According to HSE06, the (010) surface of Cd4ZnSeTe4 (Cm) (6.7 Å film) has a mean distance to the nearest neighbour of 2.662 Å, a distance between the film's outermost nuclei of 5.014 Å and a shortest distance between two atoms of 2.402 Å.